| formula | symmetry | case | method | result | observed |
|---|---|---|---|---|---|
| Ga1 S3 Y1 | Ama2 | - | r²SCAN+rVV10 | density ρ 3.34 g/cm³; energy relative to competing phases 63 meV per atom; cohesive energy 4.89 eV/atom | - |
| Mn1 Th3 | Cmcm | - | r2SCAN | density ρ 10.91 g/cm³; energy relative to competing phases 104 meV per atom; cohesive energy 5.16 eV/atom; DOS at the Fermi level 1.25 per eV per atom | - |
| S3 Sn2 | P-3m1 | - | optB86b-vdW | density ρ 4.75 g/cm³; energy relative to competing phases 51 meV per atom; DOS at the Fermi level 0.26 per eV per atom | S3 Sn2 (ottemannite, Pnma): density 4.87 g/cm³ (synthetic) |
| CuRuO4 | P2/c | - | r2SCAN | density ρ 6.31 g/cm³; energy relative to competing phases 14 meV per atom; cohesive energy 4.46 eV/atom; DOS at the Fermi level 0.27 per eV per atom | - |
| Ge2 Mn1 O6 Sr1 | C2/c | - | r²SCAN+U | density ρ 4.87 g/cm³; energy relative to competing phases -19 meV per atom | - |
| Ca3GeN | Pm-3m | - | r2SCAN | density ρ 3.12 g/cm³; energy relative to competing phases -2 meV per atom; cohesive energy 3.85 eV/atom; DOS at the Fermi level 0.59 per eV per atom | - |
| Na2 O4 Pt1 Zn1 | P2/c | - | r2SCAN | density ρ 7.02 g/cm³; energy relative to competing phases -3 meV per atom; cohesive energy 4.00 eV/atom | - |
| Ge1 Sc2 Te4 | C2/m | - | r²SCAN+rVV10 | density ρ 5.45 g/cm³; energy relative to competing phases 47 meV per atom; cohesive energy 4.22 eV/atom | - |
| O4 S3 Tb4 | Amm2 | - | r²SCANh | density ρ 7.05 g/cm³; energy relative to competing phases 24 meV per atom | - |
| Ga2 Mg2 S4 Se1 | P-3m1 | - | vdW-DF3-opt2 | density ρ 3.51 g/cm³; energy relative to competing phases 42 meV per atom | - |
| K2 O8 Rb1 Tb1 V2 | P-3m1 | - | r²SCAN+rVV10 | density ρ 3.99 g/cm³; energy relative to competing phases 3 meV per atom | - |
| Ti2Zn2Al | Cmmm | - | r2SCAN | density ρ 5.46 g/cm³; energy relative to competing phases 21 meV per atom; cohesive energy 3.51 eV/atom; DOS at the Fermi level 0.46 per eV per atom | - |
| La1 Mg2 Y2 | Cmcm | - | r2SCAN | density ρ 4.01 g/cm³; energy relative to competing phases 27 meV per atom; cohesive energy 3.20 eV/atom; DOS at the Fermi level 1.07 per eV per atom | - |
| Sc3Ni2Zn3 | P-62m | - | r2SCAN | density ρ 5.65 g/cm³; energy relative to competing phases 45 meV per atom; cohesive energy 3.64 eV/atom; DOS at the Fermi level 0.64 per eV per atom | - |
| CuAl3Sb2Te2 | P-4m2 | - | r2SCAN | density ρ 4.70 g/cm³; energy relative to competing phases 18 meV per atom; cohesive energy 3.37 eV/atom | - |
| delafossite NdCuO2 | - | - | r2SCAN | density ρ 5.78 g/cm³; energy relative to competing phases 38 meV per atom | - |
| ordered TiGa0.5Al0.5 | P4/mmm | - | r2SCAN | density ρ 5.09 g/cm³; energy relative to competing phases 8 meV per atom; cohesive energy 4.44 eV/atom; DOS at the Fermi level 0.69 per eV per atom | - |
| α-PbO2 | Pbcn | - | r2SCAN | density ρ 9.66 g/cm³; energy relative to competing phases -44 meV per atom; cohesive energy 3.80 eV/atom; DOS at the Fermi level 0.02 per eV per atom | density 9.67 g/cm³ (α); PbO2 (P42/mnm): cohesive energy 3.34 eV per atom (heats of formation) |
| Ga2 Mn6 Sn4 Zr1 | P6/mmm | - | r2SCAN | density ρ 7.37 g/cm³; energy relative to competing phases 13 meV per atom; cohesive energy 3.56 eV/atom; DOS at the Fermi level 0.46 per eV per atom | - |
| Ba1 In1 | Cmcm | - | r²SCAN+rVV10 | density ρ 5.15 g/cm³; energy relative to competing phases 37 meV per atom; cohesive energy 2.99 eV/atom; DOS at the Fermi level 0.11 per eV per atom | - |
| H2 Rh7 Sn3 | Cmmm | - | r2SCAN | density ρ 11.28 g/cm³; energy relative to competing phases 28 meV per atom; cohesive energy 4.68 eV/atom; DOS at the Fermi level 0.53 per eV per atom | - |
| galena (PbS) | Fm-3m | - | rev-vdW-DF2 | density ρ 7.48 g/cm³; energy relative to competing phases -317 meV per atom | density 7.6 g/cm³ (galena) |
| NiAs-type CrSb | P6_3/mmc | - | revTPSS | density ρ 7.23 g/cm³; DOS at the Fermi level 0.33 per eV per atom | density 7.11 g/cm³ (hexagonal, 298 K) |
| As1 Pd2 Se1 | P-6m2 | - | r²SCAN+rVV10 | density ρ 8.58 g/cm³; energy relative to competing phases 72 meV per atom; cohesive energy 3.98 eV/atom; DOS at the Fermi level 0.60 per eV per atom | - |
| ZnAlAsS | R3m | - | r2SCAN | density ρ 3.83 g/cm³; cohesive energy 3.32 eV/atom; DOS at the Fermi level 0.062 per eV per atom | - |
| Bi2 O2 Te1 | I4/mmm | - | r2SCAN | density ρ 9.43 g/cm³; energy relative to competing phases -7 meV per atom; cohesive energy 3.46 eV/atom | - |
| Fe1 Li1 Si1 | Pmmn | without spin polarization | r2SCAN | density ρ 3.99 g/cm³; cohesive energy 3.65 eV/atom; DOS at the Fermi level 0.699 per eV per atom | - |
| Al1 Zn4 | R-3m | - | r2SCAN | density ρ 6.52 g/cm³; energy relative to competing phases 27 meV per atom; cohesive energy 1.87 eV/atom; DOS at the Fermi level 0.28 per eV per atom | - |
| Au3 In4 K1 | P4/mmm | - | r²SCAN+rVV10 | density ρ 9.20 g/cm³; energy relative to competing phases 26 meV per atom; cohesive energy 3.17 eV/atom; DOS at the Fermi level 0.39 per eV per atom | - |
| Hg12Sb | Im-3 | - | r2SCAN | density ρ 12.39 g/cm³; cohesive energy 0.54 eV/atom; DOS at the Fermi level 0.48 per eV per atom | - |
| Cs1 Er3 Se5 | Pnma | - | HSEsol | density ρ 6.36 g/cm³; energy relative to competing phases -25 meV per atom | - |
| Cd1 Ga1 S1 Sb1 | Pmn2_1 | - | r²SCAN+rVV10 | density ρ 5.24 g/cm³; energy relative to competing phases 17 meV per atom; cohesive energy 3.04 eV/atom | - |